Simulation summary

Crystal & Space group & Case & Functional & Remark & Result \\
\hline
niobium metal (Nb) & Im$\bar{3}$m & Co interstitial migration & PBEsol on r²SCAN geometries & not checked against measurements & dissolution energy of Co at the rate-limiting saddle point (reference: bulk cobalt) 2.14 eV \\
molybdenum disilicide (MoSi$_{2}$) & I4/mmm & Au interstitial migration & DFT-r2SCAN & not checked against measurements; may not be converged with the cell's size & dissolution energy of Au at the rate-limiting saddle point (reference: bulk gold) 7.40 eV \\